First-principles data

1. rhombohedral K1 Lu1 Te2 (space group R$\bar{3}$m, No. 166): the study of doping limits (r2SCAN, against HSE06's band edges) Fermi-level limit for hole doping, measured upward from the top of the valence band -0.59 eV, n-type dopability limit below the conduction-band minimum (CBM) -0.51 eV
2. rhombohedral Na1 Rh1 S1 Se1 (space group R3m, No. 160): the study of doping limits (r2SCAN+rVV10, against HSE06's band edges) Fermi-level limit for hole doping, measured upward from the top of the valence band -0.95 eV, n-type dopability limit below the conduction-band minimum (CBM) 0.18 eV
3. Li2AgMg2In3S8 (space group P-4): the study of doping limits (r2SCAN, against HSE06's band edges) Fermi-level limit for hole doping, measured upward from the top of the valence band 1.02 eV, n-type dopability limit below the conduction-band minimum (CBM) 0.60 eV, lower of the two doping limits, each measured into the gap from its band edge 0.60 eV
4. Ca15RuO16 (space group Im-3m): the study of doping limits (r2SCAN, against HSE06's band edges) Fermi-level limit for hole doping, measured upward from the top of the valence band -0.74 eV, n-type dopability limit below the conduction-band minimum (CBM) 2.73 eV